Computed values

* A15 Cr<sub>3</sub>Rh, Ni<sub>Cr</sub>, substituted fraction x = 1/24: DFT-LDA density of states within about 0.4 eV of the Fermi level 1.341 states/eV per atom
* Ge<sub>2</sub>BiGaTe<sub>5</sub> in R3m, neutral V<sub>Bi</sub>, 36-atom supercell, elemental reference states: PET-OMat-S (machine-learned potential) (remark: doubtful: it includes the strain energy of another functional's geometry) defect formation energy 1.27 eV
* TaAu<sub>5</sub> (10-10) surface in P-62m, film 12.8 angstroms in thickness: HSE12s density of states within about 0.2 eV of the Fermi level 0.468 states/eV per atom
* SrPdGe3 in I4mm, Cu substituting for Pd, 1 in 5: PET-OMAD-S (machine-learned potential) substitution energy 1.11 eV
* CuAg<sub>3</sub>Nb<sub>4</sub>O<sub>12</sub> in P1: SevenNet-0 (machine-learned potential) highest zone-centre vibration of the computed cell 859.5 cm⁻¹, energy of mixing from CuNbO3 and AgNbO3 in the P21/c structure 15.93 meV/atom
* CaIrFeGe<sub>2</sub> in I-4m2: GGA-PBEsol transverse speed of sound in a polycrystal 2.572 km/s, elastic Debye temperature 333.1 K
* silicon(IV) sulfide (SiS<sub>2</sub>) in P2<sub>1</sub>/c: r2SCAN+D3(BJ) bulk modulus 19 GPa
* Al5As2Sb3 in Cm, Ge substituting for Sb (site 2 of 2), 1 in 9: HLE17 theoretical widest gap near the Fermi level 1.273 eV, theoretical gap between filled and empty levels 0.000 eV